DFT results

We ran r²SCAN on a neutral palladium monovacancy (8-fold site) in Pd8AuSn6 (R-3, no. 148) (30-atom cell) and found that its mean outward shift of the defect site's first shell of neighbours is -0.185 Å and its largest shift of a host atom is 0.430 Å.

We ran r²SCAN on a neutral Cu vacancy (site 3 of 4) in PdAgCu4Sn2 (Pm) (32-atom cell) and found that its mean outward shift of the defect site's first shell of neighbours is -0.012 Å and its largest shift of a host atom is 0.117 Å.